Computed values

HSE06 with charge correction, with the valence edge from PBE+U shifted to HSE06 run on 4-nm-thick Sr-doped Ga19In17N36 finished: defect level (VBM = 0) = 0.7970 eV
PBEsol run on Sc3Si5/Si (Ca first, B fraction 3/3 in plane 2, doping 3 × 10²⁰ cm⁻³) finished: W_sep = 2.26 J/m^2, depth of the Fermi energy within the bands of the slab itself = 0.026 eV
r2SCAN run on Na9(N3)Cl8 (space group C2/m) finished: self-trapping energy of the hole polaron = 0.68 eV, single-particle level of the hole polaron measured from the VBM = 1.90 eV
r2SCAN run on orthorhombic NaLuTiO4 (space group Pnma, no. 62) finished: calculated band gap = 4.86 eV